Simulation summary

We ran r²SCAN on an O atom (bonded to 2 In and 1 Ga; 3.83 Å from the defect) at interstitial H (charge -1; as H on metal; nearest metals In at 1.9 Å, In at 2.0 Å, Ga at 2.8 Å, In at 3.0 Å and In at 3.1 Å) in amorphous multicomponent oxide with In, Ga and Zn cations in a mole ratio of 4:1:1 (remark: not checked against measurements; a learned potential made the glass; usually not the lowest form at this charge; without the cell's charged background, about 0.2 eV higher per unit of positive charge; with the core hole its sign may differ) and found that its initial-state chemical shift of the O 1s binding energy from its mean in the defect-free film is -0.35 eV and its initial-state O 1s core-level shift (CLS) from the same atom's binding energy in the pristine structure is -0.10 eV.
We ran r²SCAN on an O atom (neighbours Ga at 1.91 Å (which has 4 O), Zn at 2.09 Å (5 O), Zn at 2.12 Å (4 O), In at 2.17 Å (5 O); 2.63 Å from the defect) at an O vacancy holding one H (charge +1; as H on metal; the missing O was bonded to 2 In and 2 Zn; nearest metals In at 2.0 Å, Zn at 2.2 Å, Zn at 2.2 Å, In at 2.6 Å and Zn at 3.2 Å) in non-crystalline InGaZnO₄ (remark: not checked against measurements; a learned potential made the glass; without the cell's charged background, about 0.2 eV higher per unit of positive charge; with the core hole its sign may differ) and found that its initial-state chemical shift of the O 1s binding energy from its mean in the defect-free film is 0.66 eV and its initial-state O 1s core-level shift (CLS) from the same atom's binding energy in the pristine structure is 0.39 eV.
We ran r²SCAN on an O atom (bonded to 3 In and 1 Zn; 3.82 Å from the defect) at an O vacancy holding one H (charge +1; as H on metal; the missing O was bonded to 3 In and 1 Zn; nearest metals Zn at 1.8 Å, In at 2.1 Å, In at 2.5 Å, In at 2.6 Å and Zn at 3.6 Å) in amorphous multicomponent oxide with In, Ga and Zn cations in a mole ratio of 3:1:2 (remark: not checked against measurements; a learned potential made the glass; without the cell's charged background, about 0.2 eV higher per unit of positive charge; with the core hole its sign may differ) and found that its initial-state chemical shift of the O 1s binding energy from its mean in the defect-free film is 0.31 eV and its initial-state O 1s core-level shift (CLS) from the same atom's binding energy in the pristine structure is 0.03 eV.
When an O atom (bonded to 3 In; to 4 In without the defect; 3.97 Å from the defect) at interstitial H (charge -1; as H on metal; nearest metals In at 1.9 Å, In at 1.9 Å, In at 3.0 Å, In at 3.1 Å and In at 3.4 Å) in a-In-Zn-O (cation ratio In:Zn = 2:1) is calculated with r²SCAN (remark: not checked against measurements; a learned potential made the glass; the structure isn't a minimum in HSE06; usually not the lowest form at this charge; without the cell's charged background, about 0.2 eV higher per unit of positive charge; with the core hole its sign may differ), the initial-state chemical shift of the O 1s binding energy from its mean in the defect-free film is -0.79 eV and the initial-state O 1s core-level shift (CLS) from the same atom's binding energy in the pristine structure is -0.12 eV.
When an O atom (bonded to 2 In and 1 Ga; 3.66 Å from the defect) at interstitial H (charge -1; as a hydroxyl; nearest metals Ga at 2.4 Å, Zn at 2.5 Å, In at 3.1 Å, Ga at 3.4 Å and Zn at 3.7 Å) in amorphous In-Ga-Zn oxide (In:Ga:Zn = 1:3:2) is calculated with r²SCAN (remark: not checked against measurements; a learned potential made the glass; it may ionize in a larger cell; metals trap two of the electrons, and in HSE06 such forms are almost never as stable as charge +1; without the cell's charged background, about 0.2 eV higher per unit of positive charge; with the core hole its sign may differ), the initial-state chemical shift of the O 1s binding energy from its mean in the defect-free film is -0.26 eV and the initial-state O 1s core-level shift (CLS) from the same atom's binding energy in the pristine structure is 0.13 eV.
We ran r²SCAN on an O atom (bonded to 3 In; 2.46 Å from the defect) at an O vacancy holding two H (charge +2; as one H on metal and a hydroxyl; the missing O was bonded to 4 In; nearest metals In at 2.1 Å, In at 2.5 Å, In at 2.8 Å, In at 2.9 Å and In at 3.5 Å) in amorphous In2O3 (remark: not checked against measurements; a learned potential made the glass; without the cell's charged background, about 0.2 eV higher per unit of positive charge; with the core hole its sign may differ) and found that its initial-state chemical shift of the O 1s binding energy from its mean in the defect-free film is 0.43 eV and its initial-state O 1s core-level shift (CLS) from the same atom's binding energy in the pristine structure is 0.43 eV.
We ran r²SCAN on an O atom (bonded to 2 In and 2 Zn; 2.21 Å from the defect) at interstitial H (charge -1; as a hydroxyl; nearest metals Zn at 2.3 Å, Zn at 2.5 Å, Zn at 2.7 Å, In at 2.7 Å and In at 2.8 Å) in amorphous In-Ga-Zn oxide (In:Ga:Zn = 4:2:3) (remark: not checked against measurements; a learned potential made the glass; it may ionize in a larger cell; metals trap two of the electrons, and in HSE06 such forms are almost never as stable as charge +1; without the cell's charged background, about 0.2 eV higher per unit of positive charge; with the core hole its sign may differ) and found that its initial-state chemical shift of the O 1s binding energy from its mean in the defect-free film is -0.25 eV and its initial-state O 1s core-level shift (CLS) from the same atom's binding energy in the pristine structure is 0.22 eV.
We ran r²SCAN on an O atom (bonded to 4 In; 3.77 Å from the defect) at an O vacancy (charge 0; the missing O was bonded to 3 In; nearest metals In at 1.7 Å, In at 2.0 Å, In at 2.6 Å, Zn at 3.3 Å and In at 3.6 Å) in amorphous multicomponent oxide with In, Ga and Zn cations in a mole ratio of 3:1:1 (remark: not checked against measurements; a learned potential made the glass; with the core hole its sign may differ) and found that its initial-state chemical shift of the O 1s binding energy from its mean in the defect-free film is 0.35 eV and its initial-state O 1s core-level shift (CLS) from the same atom's binding energy in the pristine structure is -0.14 eV.
We ran r²SCAN on an O atom (bonded to 1 In and 2 Zn; 3.34 Å from the defect) at an O vacancy holding one H (charge -1; as H on metal; the missing O was bonded to 1 Ga and 2 Zn; nearest metals In at 1.6 Å, In at 1.8 Å, Zn at 1.9 Å, Zn at 3.5 Å and In at 3.6 Å) in amorphous multicomponent oxide with In, Ga and Zn cations in a mole ratio of 5:1:3 (remark: not checked against measurements; a learned potential made the glass; it may ionize in a larger cell; metals trap two of the electrons, and in HSE06 such forms are almost never as stable as charge +1; without the cell's charged background, about 0.2 eV higher per unit of positive charge; with the core hole its sign may differ) and found that its initial-state chemical shift of the O 1s binding energy from its mean in the defect-free film is -0.66 eV and its initial-state O 1s core-level shift (CLS) from the same atom's binding energy in the pristine structure is -0.08 eV.
When an O atom (bonded to 2 In and 2 Zn; 3.72 Å from the defect) at interstitial H (charge -1; as a hydroxyl; nearest metals Zn at 2.3 Å, Zn at 2.3 Å, Zn at 2.4 Å, Zn at 2.5 Å and Zn at 2.7 Å) in a-In-Zn-O (cation ratio In:Zn = 1:3) is calculated with r²SCAN (remark: not checked against measurements; a learned potential made the glass; it may ionize in a larger cell; metals trap two of the electrons, and in HSE06 such forms are almost never as stable as charge +1; includes a lasting rearrangement of the glass; without the cell's charged background, about 0.2 eV higher per unit of positive charge; with the core hole its sign may differ), the initial-state chemical shift of the O 1s binding energy from its mean in the defect-free film is 0.45 eV and the initial-state O 1s core-level shift (CLS) from the same atom's binding energy in the pristine structure is -0.03 eV.
We ran r²SCAN on an O atom (bonded to 2 In and 1 Ga; 3.81 Å from the defect) at an O vacancy (charge 0; the missing O was bonded to 2 In and 1 Ga; nearest metals In at 1.6 Å, In at 1.8 Å, In at 2.7 Å, Ga at 2.8 Å and Ga at 3.4 Å) in amorphous multicomponent oxide with In, Ga and Zn cations in a mole ratio of 2:1:1 (remark: not checked against measurements; a learned potential made the glass; with the core hole its sign may differ) and found that its initial-state chemical shift of the O 1s binding energy from its mean in the defect-free film is -0.45 eV and its initial-state O 1s core-level shift (CLS) from the same atom's binding energy in the pristine structure is -0.13 eV.
We ran r²SCAN on an O atom (bonded to 2 In, 1 Ga and 1 Zn; 2.99 Å from the defect) at an O vacancy (charge 0; the missing O was bonded to 1 In, 1 Ga and 2 Zn; nearest metals Zn at 1.8 Å, Ga at 2.1 Å, In at 2.5 Å, Zn at 2.6 Å and Zn at 2.9 Å) in amorphous multicomponent oxide with In, Ga and Zn cations in a mole ratio of 1:1:2 (remark: not checked against measurements; a learned potential made the glass; with the core hole its sign may differ) and found that its initial-state chemical shift of the O 1s binding energy from its mean in the defect-free film is 0.12 eV and its initial-state O 1s core-level shift (CLS) from the same atom's binding energy in the pristine structure is 0.06 eV.
We ran r²SCAN on an O atom (bonded to 2 Ga and 1 Zn; 2.51 Å from the defect) at interstitial H (charge -1; as a hydroxyl; nearest metals Ga at 2.4 Å, In at 2.4 Å, Ga at 2.6 Å, Ga at 2.7 Å and Ga at 3.3 Å) in amorphous multicomponent oxide with In, Ga and Zn cations in a mole ratio of 1:4:1 (remark: not checked against measurements; a learned potential made the glass; metals trap two of the electrons, and in HSE06 such forms are almost never as stable as charge +1; includes a lasting rearrangement of the glass; without the cell's charged background, about 0.2 eV higher per unit of positive charge; with the core hole its sign may differ) and found that its initial-state chemical shift of the O 1s binding energy from its mean in the defect-free film is -0.20 eV and its initial-state O 1s core-level shift (CLS) from the same atom's binding energy in the pristine structure is 0.12 eV.
We ran r²SCAN on an O atom (bonded to 4 In; 3.00 Å from the defect) at an O vacancy holding one H (charge +1; as H on metal; the missing O was bonded to 3 In; nearest metals In at 2.0 Å, In at 2.3 Å, In at 2.4 Å, In at 3.1 Å and In at 3.6 Å) in amorphous multicomponent oxide with In, Ga and Zn cations in a mole ratio of 10:1:1 (remark: not checked against measurements; a learned potential made the glass; without the cell's charged background, about 0.2 eV higher per unit of positive charge; with the core hole its sign may differ) and found that its initial-state chemical shift of the O 1s binding energy from its mean in the defect-free film is 0.25 eV and its initial-state O 1s core-level shift (CLS) from the same atom's binding energy in the pristine structure is 0.10 eV.
When an O atom (bonded to 2 Ga and 1 Zn; 2.76 Å from the defect) at interstitial H (charge -1; as H on metal; nearest metals Zn at 1.7 Å, Zn at 1.9 Å, Ga at 2.4 Å, Ga at 3.2 Å and Zn at 3.3 Å) in a-Ga-Zn-O (cation ratio Ga:Zn = 1:1) is calculated with r²SCAN (remark: not checked against measurements; a learned potential made the glass; usually not the lowest form at this charge; without the cell's charged background, about 0.2 eV higher per unit of positive charge; with the core hole its sign may differ), the initial-state chemical shift of the O 1s binding energy from its mean in the defect-free film is -0.46 eV and the initial-state O 1s core-level shift (CLS) from the same atom's binding energy in the pristine structure is -0.06 eV.
When an O atom (bonded to 3 In; 3.32 Å from the defect) at interstitial H (charge +1; as a hydroxyl; nearest metals In at 2.3 Å, Zn at 2.5 Å, In at 2.6 Å, In at 2.6 Å and In at 2.9 Å) in amorphous In-Zn oxide (In:Zn = 1:1) is calculated with r²SCAN (remark: not checked against measurements; a learned potential made the glass; without the cell's charged background, about 0.2 eV higher per unit of positive charge; with the core hole its sign may differ), the initial-state chemical shift of the O 1s binding energy from its mean in the defect-free film is -0.46 eV and the initial-state O 1s core-level shift (CLS) from the same atom's binding energy in the pristine structure is -0.02 eV.